Calculated properties

Task: estimate the PBEsol molecular dynamics result for one impact of a neutral 50 eV Ar atom on dimerized Si(100) (2×1) with a single Br chemisorbed on every dimer atom (incident at 30° from the normal, on a line that passes 1.79 Å from Br 2.1 Å above the top and 1.40 Å from Si at the top, slab at 0 K) (remark: not checked against measurements; one trajectory, not a mean).
Answer: count of broken slab bonds among the remaining atoms after relaxation 10 and bond formation count in the slab between the remaining atoms, after relaxing 13

Q: What does r²SCAN molecular dynamics give for one impact of a neutral 25 eV Xe atom on amorphous SiO2 with 4.1 Si-CH3 per nm² (θ = 0°, aim point 0.1 Å from the topmost Si atom, impact parameters 1.28 Å to H at 1.7 Å above the top and 1.40 Å to C at 0.8 Å above the top, T = 0 K) (remark: not checked against measurements; one trajectory, not a mean; a learned potential made the glass)?
A: The count of broken slab bonds among the remaining atoms after relaxation is 0.00 and the bond formation count in the slab between the remaining atoms, after relaxing is 0.00.

Q: What does r²SCAN molecular dynamics give for one impact of a neutral 35 eV Ar atom on clean Si0.5Ge0.5(100) with the p(2×2) buckled-dimer reconstruction (impinging along the normal 0.1 Å from the centre of the widest gap in the top atoms, path 0.51 Å from Ge at depth 2.9 Å and 1.52 Å from Ge at depth 4.3 Å below the top, 0 K substrate) (remark: not checked against measurements; not converged with the k-mesh; one trajectory, not a mean)?
A: The count of broken slab bonds among the remaining atoms after relaxation is 10 and the bond formation count in the slab between the remaining atoms, after relaxing is 9.